{"compound": "ZrFe2P2", "space_group": "P-3m1, No. 164", "method": "r²SCAN", "L* value": 73, "a* (CIELAB colour)": 3, "CIELAB yellow-blue coordinate b*": 1, "C* (CIELAB color)": 3}